Calculations on Ca4Ni6WO16 [Fmm2] with PBE+U yield a net magnetic moment μ of 0.00 μB per atom. With DFT (r2SCAN), we obtain for orthorhombic CoCu intermetallic [Cmmm, No. 65] (at 10 GPa) a net magnetic moment μ of 0.86 μB per atom.